Simulation summary

LDA gives the (010) surface of thenardite (Na2SO4) [Fddd] (11.9 Å film) a mean distance to the nearest neighbour of 1.701 Å, a distance between the film's outermost nuclei of 11.31 Å and a shortest distance between two atoms of 1.463 Å. LDA predicts that the (11-20) surface of GaInAsBi [P3m1] (8.7 Å film) has a mean distance to the nearest neighbour of 2.531 Å, a distance between the film's outermost nuclei of 7.258 Å and a shortest distance between two atoms of 2.388 Å.